{"compound": "single Se atom on freestanding graphene with a pore formed by removing one C₆ ring and replacing the 6 edge atoms with N", "method": "RPBE-D3(0) on r2SCAN+rVV10 geometries", "remark": "barely checked against measurements", "binding energy (at its deepest site, against the free atom, positive if bound) [eV]": 1.64}
{"compound": "W on free-standing pristine graphene under +4% biaxial strain (tensile)", "method": "RPBE on r2SCAN+rVV10 geometries", "remark": "the same calculation in r2SCAN+rVV10 missed its lab check", "binding energy (at its deepest site, against the free atom, positive if bound) [eV]": 0.30, "energy relative to the free atom (at the transition state for passing through) [eV]": 3.48}